Calculated properties

PBEsol gives YSeF (112̄0) in P6₃/mmc, no. 194 (7.9 Å film) an electron affinity of 3.43 eV.
HSE06 predicts that the (010) surface of RbC in Pnma (4.7 Å film) has an electron affinity of 0.52 eV.
SCAN+rVV10 predicts that the (100) surface of arsenopyrite-type RhP2 in P21/c (10.6 Å film) has an electron affinity of 5.31 eV.
PBEsol predicts that K₂HfH₆ (101̄0) in P6̄2m, no. 189 (21.7 Å film) has an electron affinity of 0.66 eV.